Calculated properties

1. Cs3SbS3 (P213): r²SCAN+rVV10 magnetic moment 0.00 μ_B/atom
2. LiYSe$_{2}$ (#156): HSE06 ΔH$_{f}$ -1.90 eV atom⁻¹
3. ZrBrCl (#62): PBE magnetic moment 0.00 μ_B/atom
4. CsPtSn$_{4}$ (#140): r2SCAN average volume per atom 32.6 Å³ per atom
5. PdGa$_{5}$ (#140): r2SCAN ΔH$_{f}$ -0.22 eV atom⁻¹
6. aluminum antimonate (#18): PBE ρ$_{calc}$ 5.64 g cm⁻³, cohesive energy per atom 5.10 eV atom⁻¹
7. InGeTe$_{3}$ (#148): r²SCAN+rVV10 bulk modulus K 27 GPa
8. TaCr$_{2}$ (#227): PBE G 82 GPa, elastic modulus (E) 222 GPa
9. Cs$_{12}$Fe$_{2}$Mo$_{4}$O$_{21}$ (#1): r²SCAN+U maximum magnetic moment on an individual atom 3.49 μB, magnetisation μ$_{0M}$ 0.00 T, energetic preference for ferromagnetism over the lowest-lying alternative ordering -185 meV per magnetic atom
10. K$_{4}$Te$_{2}$(CO$_{3}$) (#187): HSE06 theoretical E$_{g}$ (direct) 2.08 eV
11. Rb3Mn2Br7 (P63): r²SCAN+U+rVV10 ΔH$_{f}$ -1.63 eV atom⁻¹
12. rock-salt mercuric sulfide (#225): r²SCAN+rVV10 G 16 GPa, elastic modulus (E) 45 GPa